{"compound": "Cs2 Mg2 S1 Se2", "space_group": "I4/mmm", "method": "HSE06", "calculated band gap [eV]": 2.52}
{"compound": "Mg3 N1 P1", "space_group": "Pnma", "method": "r2SCAN", "density [g/cm³]": 2.72, "energy above competing phases [meV/atom]": -21, "cohesive energy [eV/atom]": 3.55}
{"compound": "Bi5 La5 Pt2", "space_group": "P-3m1", "method": "r²SCAN+D4", "density [g/cm³]": 9.36, "energy above competing phases [meV/atom]": 51, "states at Fermi level [per eV per atom]": 0.09}
{"compound": "Ga1 S4 Se4 Zr4", "space_group": "F-43m", "method": "r2SCAN", "volume [Å³/atom]": 23.9}